Computed values

r²SCAN+rVV10 run on H₂S on clean Pt(111), intact molecule, surface coverage 0.94 nm^-2 (remark: this method missed its lab check) finished: adsorption energy (negative if bound) = -1.22 eV
a collision-limit estimate on r²SCAN-D4//PBE0-D3(BJ) with Lindemann falloff run on gas-phase reaction WO2Br2 → WOBr2 + O (remark: not checked against measurements; a ground state's spin is unsure) finished: log k upper limit (base 10, k in s⁻¹) at 300 °C and 100 Pa N₂ = -45.7
PBE0-D3(BJ) run on gas-phase reaction Ge(NEt2)4 → GeH(NEt2)3 + EtN=CHMe (remark: not checked against measurements) finished: enthalpy of activation at 298 K (one step) = 280.1 kJ mol⁻¹, entropy of activation at 298 K and 1 bar (one step) = -6 J/(mol K)
LAK on r²SCAN geometries run on non-crystalline In-Ga oxide of metal composition In:Ga = 3:1, In atom (bonded to 6 O; 3.88 Å from the defect) at an O vacancy (charge 0; the missing O was bonded to 1 In and 2 Ga; nearest metals Ga at 2.0 Å, In at 2.0 Å, Ga at 2.7 Å, Ga at 3.2 Å and In at 3.5 Å) (remark: such values missed their lab check, which had only other elements; a learned potential made the glass; the sign means little, as η is near 1) finished: indium-115 quadrupolar coupling C_Q = -181 MHz
B3LYP-D4/C-PCM run on the aqueous cleavage of the Si-H bond of Si(SiH3)2(OH)-H (a cluster model of silicon) by F⁻, 3 further explicit waters, etchant at 1 mol/L, associative path (remark: this method missed its lab check) finished: free energy rise between the two structures that determine the ωB97M-V barrier (25 °C) = 93.7 kJ mol⁻¹
B3LYP-D4/C-PCM run on aqueous cleavage of the Si-N bond of SiH-NH at a corner of the cage Si4(NH)6, whose other corners bear H (a cluster model of silicon nitride) by acid hydrolysis with H3O⁺, extra explicit waters: 3, etchant: 1 M, mechanism: associative (remark: this method missed its lab check; rough, as its top isn't a saddle; ωB97M-V's Si-N barriers are far below those from measured etch rates) finished: free energy rise between the two structures that determine the ωB97M-V barrier (25 °C) = 12.6 kJ mol⁻¹
r²SCAN+rVV10 run on Hf₀.₅Zr₀.₅O₂ in the tetragonal P42/nmc structure with Lu replacing 18.8% of the cations, charge-balanced by vacancies on 4.69% of the O sites, zero pressure, one Hf₁₃Zr₁₃Lu₆O₆₁ SQS (remark: nearer to cubic than to tetragonal) finished: theoretical density = 8.599 g/cm³, effective phonon frequency of the polar modes = 244 cm⁻¹
r²SCAN-D4//ωB97X-D3(BJ) run on gas-phase dissociative electron attachment e⁻ + InMe3(PH3) → InMe3⁻ + PH3 (remark: not checked against measurements) finished: thermochemical reaction threshold ΔE(0 K) = -0.02 eV
HISS + transition-state theory with a kT/h prefactor run on Ge dangling bond back-bonded to two Ge and one O near the Al₂O₃/Ge(001) interface, 0.9 Å into the Ge from interface 1, the upper (001) face of Ge against Al2O3, total charge +1, reaction: Ge-H + H in a bond of the channel → bare Ge + H2 (remark: one path at one site in one model; the bonds that change differ from those named; not checked against measurements) finished: lg(kf/s⁻¹), ZPE-corrected, at 125 °C = 0.6, lg(kf/s⁻¹), ZPE-corrected, at 400 °C = 5.9
r²SCAN-D4/SMD//B3LYP-D4 run on the aqueous cleavage of the Si-O bond of Si(OSiH3)(CH3)2-OSiH3 (a cluster model of a low-k organosilicate) by acid hydrolysis with H3O⁺, 3 further explicit waters, etchant at 1 mol/L, associative path (remark: this method missed its lab check; the change with temperature is unreliable; probably too high, as the hydronium must stay beside the bond) finished: log10(k_Eyring/s⁻¹) per bond at 80 °C with 1 mol/L etchant = -2.0, log10(k_Eyring/s⁻¹) per bond at 160 °C with 1 mol/L etchant = -0.9
r²SCAN+rVV10 run on (101)-oriented alpha-cristobalite SiO₂ with 4.9 Q3 Si-OH surface sites per nm², gain peak (mostly the antisymmetric C-H stretch of CH3 bonded to C) in the infrared difference spectrum (after less before, reacting groups only, field normal to the surface, 20 cm-1 line width) of the step O-H* + Mo(NtBu)2(NMe2)2 → O-Mo(NtBu)2(NMe2)* + HNMe2, 1.6 nm² surface cell (remark: not checked against measurements; the product may have lower forms) finished: IR intensity gain per cell, expressed as a single line of equal peak height = 30 km/mol
r²SCAN+rVV10 run on a free-standing (110) film of 6 cation layers cut from tetragonal (P42/nmc) HfO2, indexed on a 3.6 × 3.6 × 5.2 Å cell, with 1 × (O added as a peroxide) on each face per 26 Å² cell (remark: not checked against measurements; it may have no barrier to the lower form; only metastable) finished: average bond length in cation layer 1 from the surface (averaged over both surfaces) = 2.115 Å, average bond length in cation layer 2 from the surface (averaged over both surfaces) = 2.139 Å, average bond length in cation layer 3 from the surface (averaged over both surfaces) = 2.139 Å
ωB97X-D3(BJ) run on gaseous V(O)Me3⁻, doublet, anion of: trimethyloxovanadium finished: lowest net spin Nα − Nβ on one Me ligand (Hirshfeld partitioning) = 0.02, highest Hirshfeld spin population on one methyl ligand = 0.03
optB88-vdW//r²SCAN+rVV10 run on amorphous Si3N4 with 4.3 NH2 and 4.3 NH per nm², reaction NH2* + Hacac → acac* + NH3 (Hacac = acetylacetone (enol)), 1.16 nm² cell (remark: r2SCAN+rVV10 missed its lab check on barriers; a higher saddle may lie on the way; its edge-sharing tetrahedra may be unusually reactive; one patch of a glass that a learned potential made; the slab has a lower form) finished: transition-state energy relative to the adsorbed state = 0.83 eV, transition-state energy relative to the separated reactants = -0.02 eV
B2GP-PLYP-D3(BJ)//ωB97X-D3(BJ) run on gas-phase dissociative electron attachment e⁻ + nacnac → CH3NC(CH3)CHC(CH3)N⁻ + CH3, parent molecule: the neutral radical of the N,N'-dimethyl-2,4-pentanediiminato ligand (remark: not checked against measurements; spin-contaminated) finished: thermochemical reaction threshold ΔE(0 K) = 0.98 eV
scalar-relativistic Hartree-Fock run on isolated neutral Y–Ru atom pair, lowest-lying state found, measured from the free-atom dissociation limit (remark: not checked against measurements) finished: interaction energy at a separation of 1.3 Å = 42.48 eV, interaction energy at a separation of 1.4 Å = 25.68 eV, interaction energy at a separation of 1.5 Å = 15.35 eV, interaction energy at a separation of 1.6 Å = 9.040 eV, interaction energy at a separation of 1.8 Å = 3.394 eV, interaction energy at a separation of 2 Å = 1.378 eV